Computed values

atomic I adsorbed on Ru(0001) precovered with 9.8 CO per nm², 1.02 nm² cell by rev-vdW-DF2 → nearest surface Ru distance from adsorbate I 2.68 angstrom